Computed values

## DyTi$_{2}$Co$_{2}$ (space group I4/mmm), uniaxially strained by +0.75% along [100]
DFT-PBEsol results
N(E) within ~0.2 eV of E$_{F}$: 2.404 states/eV per atom
spin polarisation of the electronic states near the Fermi level: -63.51 %
largest local spin magnetic moment μ$_{spin}$: 4.781 μB
strain energy per atom: 0.393 meV atom⁻¹
σ$_{uniaxial}$ (tensile > 0): 1.028 GPa

## ordered In$_{0.25}$Al$_{0.75}$Sb (space group P3m1)
PBEsol+SOC results
remark: without LO-TO splitting
top zone-centre optical mode: 319 1/cm